Simulation summary

compound, symmetry, method, calculated minimum direct energy gap [eV]
monoclinic K2Al2Se3Te, #5, AM05, 2.611